| Formula | Space group | System | Method | Remark | Result |
|---|---|---|---|---|---|
| CuAu-I ordered In0.5Ga0.5As | No. 115 | gallium-site titanium, net spin 0 μB at charge +1 and 1 μB at charge 0 | r²SCAN | one charge would lose its carrier to a band; this method missed its lab check | transition level above valence band (+1/0) 0.30 eV; transition level below conduction band (+1/0) 0.00 eV |
| Si2N2O | Cmc21 | Bi on Si's site, charge 0, spin 1/2, about C1 symmetry | PBEsol on HSE06 geometries | - | net spin on all the Bi atoms 0.21 electrons; net spin on all the N atoms 0.47 electrons; net spin on all the O atoms 0.29 electrons; net spin on all the Si atoms 0.03 electrons |
| a Ge dangling bond (backed by three Ge) near the interface of GeO2 on Ge(001) | - | 0.9 Å into the Ge from interface 1, total charge 0, reaction: Ge-Cl + H2O → Ge-OH + HCl | HSE | one path at one site in one model; not checked against measurements | forward barrier 0.93 eV |
| Al(CH3CH(CH2)CH3)(acac) adsorbed on Al-terminated NiAl(100) | - | acac: acetylacetonate | rev-vdW-DF2 | this method missed its lab check | formation energy (against Al(s), CH4(g), H2O(g) and H2(g)) 2.94 eV |
| the reaction SiH3Cl* → SiH2Cl* + H* on Si-terminated TaSi2(10-12) precovered with 11.8 Si per nm² | - | 1.53 nm² cell | optB88-vdW//rev-vdW-DF2 | the same calculation in rev-vdW-DF2 missed its lab check on clean surfaces' barriers; it binds differently on the clean surface | energy of the transition state less that on the clean surface, both relative to the gas 0.85 eV |
| oxidation of the In–P bond in the InP cluster model In(OH)2(H2O)-PH2 by H2O2 in aqueous solution | - | 2 further explicit waters, etchant at 1 mol/L, multistep oxidation | ωB97M-V/SMD//B3LYP-D4 | this method missed its lab check; the change with temperature is unreliable; B3LYP-D4 and ωB97M-V disagree, so the saddle may be misplaced; probably too high, as this functional overestimates saddles with a long O-O bond; the metal has fewer neighbors than in many solids, so may react far more easily than its film; the metal may hold too few waters; ωB97M-V's barriers on metals are below measured ones | Gibbs energy barrier at 80 °C (largest rise from the reactants or any minimum reached first) 121.3 kJ/mol; log10 of the Eyring rate per bond in s⁻¹ (80 °C, 1 mol/L of etchant) -5.1 |
| scandium trialuminide | No. 221 | scandium-site rhenium, rich limits set by the pure elements or spontaneous vacancies, ignoring other compounds | RPBE on r2SCAN geometries | not checked against measurements | solution energy (Al-rich, Re from bulk Re) 0.67 eV; solution energy (Sc-rich, Re from bulk Re) 2.42 eV |
| tetragonal rutile tin(IV) oxide | - | tin-site bismuth, in its lowest form at each charge | HSE | not checked against measurements | relaxation volume (charge +1, Fermi level at the valence band top) 2.8 Å³; relaxation volume (charge +1, Fermi level at the conduction band bottom) 11.6 Å³; slope of the formation energy with tensile biaxial strain in the (001) plane (charge +1, Fermi level at the valence band top) -24 meV/%; slope of the formation energy with tensile strain under uniaxial stress along [100] (charge +1, Fermi level at the valence band top) -5 meV/% |